{"compound": "Ni4RuSi10", "space_group": "R-3m, #166", "method": "PET-OMat-S (machine-learned potential)", "bulk modulus [GPa]": 151}
{"compound": "HfSe3Sn", "space_group": "P-1, #2", "system": "bismuth substitutional on hafnium, 1 in 6", "method": "HSE06 hybrid DFT", "remark": "doubtful: it includes the strain energy of another functional's geometry", "substitution energy [eV]": 3.25}
{"compound": "HgNa2Se2", "space_group": "I4/mmm, #139", "system": "neutral mercury antisite on the selenium site, 25-atom cell", "method": "GW (G₀W₀@r2SCAN)", "calculated widest gap near the Fermi level [eV]": 1.970, "calculated gap between filled and empty levels [eV]": 1.970}
{"compound": "Br4Cs2Mg", "space_group": "I4/mmm, #139", "method": "DFT-LDA", "elastic constant C13 [GPa]": 12.87, "elastic constant C33 [GPa]": 44.42, "elastic constant C44 [GPa]": 3.38, "Poisson's ratio (Hill average)": 0.337, "longitudinal speed of sound in a polycrystal [km/s]": 2.789, "transverse speed of sound in a polycrystal [km/s]": 1.382}
{"compound": "RbNaSe", "space_group": "P4/nmm", "system": "neutral Se interstitial, 24-atom cell, from the pure elements", "method": "DFT (PBEsol)", "formation energy [eV]": 0.67}
{"compound": "Bi2MnO6Zn", "space_group": "R3, #146", "system": "cadmium substitutional on zinc, 1 in 4", "method": "r2SCAN+rVV10", "calculated widest gap near the Fermi level [eV]": 1.318, "calculated gap between filled and empty levels [eV]": 1.318}
{"compound": "gamma-BeCu(110) surface", "system": "20.7 Å film", "method": "r2SCAN+D4", "density of states within about 0.2 eV of the Fermi level [states/eV per atom]": 0.245}
{"compound": "Mg3PtSi2Y3", "space_group": "P31m, #157", "system": "arsenic substitutional on silicon, 1 in 12", "method": "DFT-LDA", "density of states within about 0.4 eV of the Fermi level [states/eV per atom]": 0.394}
{"compound": "Ti4Rh5Al", "space_group": "P4/mmm", "method": "r2SCAN meta-GGA", "volume [Å³ per atom]": 14.4}
{"compound": "GeSi2Sn", "space_group": "P2/m, #10", "method": "PET-OMat-S (machine-learned potential)", "volume [Å³ per atom]": 24.7}
{"compound": "Cd3MgSe4", "space_group": "P-43m, #215", "system": "phosphorus substitutional on selenium, 1 in 16", "method": "r2SCAN meta-GGA", "substitution energy [eV]": 2.62}
{"compound": "Ca3MgN", "space_group": "Pm-3m, #221", "system": "iron substitutional on magnesium, 1 in 8", "method": "DFT (PBEsol)", "substitution energy [eV]": 2.27}